According to rev-vdW-DF2, CHNC* on Al/Ru-terminated RuAl(110) has a sum of net atomic Bader charges over the adsorbate of -0.79 e, an adsorption-induced work function change at a coverage of one adsorbate per 1.01 nm² of 0.08 eV and a highest adsorbate normal-mode frequency (harmonic approximation) of 2918 cm-1.